Computed values

formula  symmetry  case  method  remark  result  expt.
OsPt2  Immm  (101) slab  r2SCAN  -  E_surf 1.78 J/m²  -
Ac3O4  P-3m1  (01-16) surface  PBEsol  -  E_surf 0.65 J/m²  -
tungsten trisulphide  Amm2  -  r2SCAN+rVV10  -  V/N 28.6 Å³ per atom  -
Ba2SF2  P-3m1  -  r2SCAN  -  V/N 25.0 Å³ per atom  -
yttrium tritelluride  Cmcm  -  vdW-DF-cx  -  V/N 29.2 Å³ per atom  -
Hf12Ga4Sn5B12  P31m  -  r2SCAN  -  ρ 10.53 g/cc; ΔE vs. competing phases 60 meV atom⁻¹; E_coh 6.13 eV atom⁻¹; Fermi-level density of states 0.28 per eV per atom  -
AgNiVO4  Pnma  -  r2SCAN+rVV10  -  V/N 11.4 Å³ per atom  -
Li2PbW3O12  C2/c  -  r2SCAN+U  -  formation enthalpy -2.05 eV atom⁻¹  -
K2PdSiTe4  I4/mcm  -  r2SCAN+rVV10  -  V/N 31.3 Å³ per atom  -
La3TaSeS6  P63  Ca_La  the study of a defect (r2SCAN, along one configuration coordinate)  -  RT width of the acceptor PL band 0.38 eV; Huang-Rhys factor of the defect 21.4  -
Ni4GaSi7  I41/a  -  r2SCAN  -  net magnetization 0.00 μB/atom  -
PbO2  Pnnm  -  HSE06  -  computed Eg 0.08 eV  PbO2 (β, P42/mnm): optical gap = 1.7 eV
In2TeS2  Cm  -  HSE06  -  computed Eg 0.00 eV  -
BaH2S4  P21  start: r²SCAN  G0W0 from r2SCAN  -  smallest vertical quasi-particle gap at the G₀W₀ level with an r²SCAN reference 3.07 eV; energy difference between the lowest direct and fundamental quasiparticle gaps (G₀W₀, r²SCAN starting point) 0.00 eV  -
SrPdO3  Pbca  -  r2SCAN+rVV10  -  net magnetization 0.00 μB/atom  -
Mg2PtO4  Imma  -  B3LYP  -  net magnetization 0.00 μB/atom  -
Zn3SiAs2S2  P-4m2  -  r2SCAN  -  shear modulus μ 41 GPa; Young modulus 105 GPa  -
CuV4S8  F-43m  -  r2SCAN  -  bulk elastic modulus 78 GPa  -
YCu2ScTe2Se2  P3m1  V_Cu  a hydrogen-like model (on r2SCAN's band mass)  a hydrogen-like estimate  acceptor ionisation energy (EA − EV) 0.01 eV; ionization energy of the deepest defect level, measured from the nearer band edge 0.01 eV  -
PbCu2SiS4  P3121  -  HSE06  -  formation enthalpy -0.59 eV atom⁻¹  -
BaIrGa4  Pmma  -  r2SCAN  -  ρ 7.93 g/cc; ΔE vs. competing phases 36 meV atom⁻¹; E_coh 3.94 eV atom⁻¹; Fermi-level density of states 0.33 per eV per atom  -
Nb3Al2C2  I4/mmm  (112) slab  r2SCAN  -  E_surf 1.71 J/m²  -
Fe2Co4IrPt8Al  P4/mmm  -  r2SCAN  the magnetic order is undecided  maximum magnetic moment on an individual atom 3.41 μB; spontaneous magnetization 0.00 T; modulus of the electron spin polarization P(EF) 0.00 %; ferromagnetic stabilization energy relative to the lowest competing magnetic order -1 meV per magnetic atom  -
Ti4MoCo3  P4/mmm  -  r2SCAN  the magnetic order is undecided  net magnetization 0.26 μB/atom  -
Y2IrGe6  Cmce  -  r2SCAN  -  bulk elastic modulus 104 GPa  -
YCuS2  Pnma  -  HSE06  -  computed min. direct gap 2.74 eV; bandgap calculated with spin–orbit coupling (SOC) 2.63 eV  -
nickel(II) tungstate  P-421m  -  r2SCAN+U  -  ρ 7.85 g/cc; ΔE vs. competing phases 38 meV atom⁻¹  -
HfRe2N6  C2/m  -  r2SCAN+rVV10  -  net magnetization 0.00 μB/atom  -
Sr4Bi2O  I4mm  (101) slab  r2SCAN+rVV10  -  E_surf 0.78 J/m²  -
NaSr4SiS4  C2  -  HSE06  -  computed Eg 1.41 eV  -
CaCu15ZnGa15Te32  P1  -  r2SCAN  -  bulk elastic modulus 53 GPa  -
Cu3Mg2SbO6  P6322  no spin  r2SCAN  -  V/N 11.8 Å³ per atom  -